Simulation summary

Formula & Case & Method & Remark & Unrelaxed charge transition level from E_VBM, +1 → 0 in the +1 geometry [eV] & Vertical charge transition level below the CBM, charge +1 to 0 [eV] & Unrelaxed charge transition level from E_VBM, 0 → +1 in the 0 geometry [eV] & Vertical charge transition level below the CBM, charge 0 to +1 [eV] & Unrelaxed charge transition level from E_VBM, 0 → -1 in the 0 geometry [eV] & Vertical charge transition level below the CBM, charge 0 to -1 [eV] \\
\hline
Si40N40O20 glass & tantalum substituting for silicon (Ta_Si), average over sites & HSE06 & this method missed its lab check in oxides; a learned potential made the glass & 3.33 & 1.35 & 1.52 & 3.17 & 4.54 & 0.15 \\